First-principles data

cubic Cu [Fm-3m], random distribution of Mg on the Cu sublattice, concentration of 25.0 per 100 host sites
functional: PBEsol
remark: the lattice partly rebuilt itself on relaxing; a cell changed shape, which a film might not allow
atomic RMSD from ideal lattice sites: 0.27 Å
largest eigenvalue of the strain tensor relative to the volume-matched perfect crystal, in any cell, accurate to within 2 points: 11.6 %

N2H4 adsorbed on Ru(10-15) precovered with 5.9 C2H5 per nm², 1.35 nm² cell
functional: r2SCAN+rVV10//rev-vdW-DF2
remark: the same calculation in rev-vdW-DF2 missed its lab check on clean surfaces; the layer has a lower arrangement that the search missed; the search may have missed a lower arrangement of the layer
E_ads (negative if bound): -1.16 eV
ΔE_ads relative to the clean surface (positive = weaker adsorption): 1.08 eV

HCOO on Rh(111) in the presence of preadsorbed EtCp (1.9 ligands/nm²), cell cross-section 1.57 nm^2
functional: r2SCAN+rVV10//rev-vdW-DF2
remark: the same calculation in rev-vdW-DF2 missed its lab check on clean surfaces; the slab's lower magnetic state isn't used; the clean surface's cell may differ in width
ΔE_ads relative to the clean surface (positive = weaker adsorption): -0.03 eV

reaction Si2H6* → 2 SiH3* on Ru/Si-terminated CsCl-type RuSi(110) precovered with 14.4 Si per nm², cell cross-section 0.97 nm^2
functional: r2SCAN+rVV10//rev-vdW-DF2
remark: the same calculation in rev-vdW-DF2 missed its lab check on clean surfaces' barriers; the surface itself rearranges; it binds differently on the clean surface
change in apparent activation energy relative to the clean surface, both measured from the gas phase: 2.93 eV

a-Al2O3 (7.2 F/nm²), C atom (bonded to 3 H and Si; one of 3 alike) of intact adsorbed SiHMe3, adsorption density 0.90 nm⁻²
functional: PBEsol ΔSCF on r2SCAN+rVV10 geometries
remark: its lab check passed, but had no case like this; one small patch, and a learned potential made the glass; the surface is metastable, as it has a lower form
EB(C 1s) (adsorbate-free surface E_vac = 0, calibrated to one experimental line): 290.32 eV

a-SiOC (9 at.% C, H-free, Si42C10O64 supercell), reaction Si-O + H2S → Si-SH + H-O of one molecule with one Si-O bond, at a typical Si–O–Si linkage of 131°, breaking bond 1.67 Å, target Si bonded to 3 O and 1 C, leaving O to 2 Si
functional: transition-state theory on r2SCAN+rVV10
remark: not checked against measurements; the glass is a bond-switching model; other bonds change too; the highest of 2 saddles; rough, as the saddle's unstable mode wasn't resolved; no tunnelling or back reaction
log₁₀ A (pre-exponential factor A in s⁻¹, with zero-point correction, 25 °C): 9.1
common logarithm of the rate constant in s⁻¹ at T = 400 °C, given a molecule neighboring the bond: -12.0
decadic logarithm of the rate in s⁻¹, normalised per bond, with the dissolved molecules in equilibrium with 1 bar of gas at 400 °C: -15.1
log₁₀ A (pre-exponential factor A in s⁻¹, with zero-point correction, 400 °C): 9.7
common logarithm of the rate constant in s⁻¹ at T = 900 °C, given a molecule neighboring the bond: -2.6
decadic logarithm of the rate in s⁻¹, normalised per bond, with the dissolved molecules in equilibrium with 1 bar of gas at 900 °C: -6.8

the reaction dmap* → CH3N(CH3)CH2C(CH3)O* + H* on Al/Ni-terminated NiAl(110) precovered with 2.4 dmap per nm², 1.64 nm² cell, dmap: 1-dimethylamino-2-propoxide
functional: harmonic transition-state theory on RPBE//rev-vdW-DF2
remark: the layer rearranges into a higher form than its reference, and a lower one may exist; the layer has a lower arrangement that the search missed
log10 of the rate constant of the forward reaction in s⁻¹ at 200 °C: -0.8
log10 of the rate constant of the forward reaction in s⁻¹ at 300 °C: 1.4
log10 of the rate constant of the forward reaction in s⁻¹ at 400 °C: 2.9

hydroxylated α-cristobalite SiO2(101) (single silanols, 4.9 OH/nm²), reaction O-BCl2* + H2O2 → O-BCl(OOH)* + HCl (co-reactant's ligand exchange; following O-H* + BCl3 → O-BCl2* + HCl; the grafted B is bonded to one O of the surface), slab area 1.63 nm² per cell
functional: HSE06-D3(BJ)//r2SCAN+rVV10
remark: not checked against measurements
adsorption energy prior to reaction (negative values indicate binding): -0.79 eV
reaction energy from separated reactants to separated products: -0.37 eV
reaction energy at the best site found, after byproduct desorption and relative to the separated reactants: -0.66 eV
pre-desorption reaction energy E_rxn (vs. separated reactants): -0.87 eV
ΔE_des (gaseous product): 0.49 eV